wurtzite zinc(II) oxide (10-10) surface (P63mc), thickness t = 11.2 Å by DFT-PBEsol -> mean NN distance 1.918 Å, vertical distance between the film's topmost and bottommost nuclei 9.379 Å, minimum interatomic distance 1.845 Å
cadmium germanium arsenide (CdGeAs2) (Amm2), Ge-site Sb (site 2 of 2), 1-in-8 replacement by DFT-PBE -> D(E) averaged from about 0.4 eV below to about 0.4 eV above EF 0.296 states/eV per atom
TiV3Al2C2 (P3m1), neutral Al on the vanadium site (site 1 of 3), 32-atom cell, μi = μi(pure element) by optB88-vdW (remark: doubtful: it includes the strain energy of another functional's geometry) -> E_f 1.58 eV
titanium monosilicide (TiSi) (Cmmm) by PW91 -> D(E) averaged from about 0.2 eV below to about 0.2 eV above EF 0.569 states/eV per atom
La7Ni3 (P63mc), Ni-site Pd, x_Pd = 16.7% by DFT-PBE -> a-axis lattice constant 10.15 Å, cell parameter along the c axis 6.505 Å, mean distance between the dopant and its 6 nearest neighbours 3.029 Å, relative change in mean atomic volume 1.383 %
Nb3Ga2 (P4/mbm) by revTPSS -> D(E) averaged from about 0.4 eV below to about 0.4 eV above EF 0.422 states/eV per atom
Al3BN4, sheet by DFT-PBEsol -> electron affinity 2.44 eV
WMoTe4 (P-6m2), neutral Te-on-W antisite, 24-atom cell, from the pure elements by r2SCAN+rVV10 (remark: doubtful: it includes the strain energy of another functional's geometry) -> E_f 2.79 eV